| Compound | Space group | System | Theory | Remark | Result |
|---|---|---|---|---|---|
| trigonal BaSrZnAs2 | P3m1, no. 156 | (11-20) facet, 6.6 Å thick | LDA | doubtful: it includes the strain energy of another functional's geometry | surface energy 0.66 J/m² |
| monoclinic PbGe3STeSe2 | Pm, no. 6 | - | rev-vdW-DF2 | - | energy of mixing from PbGe3SSe3 and PbGe3STe3 in the Pm structure 0.631 meV/atom |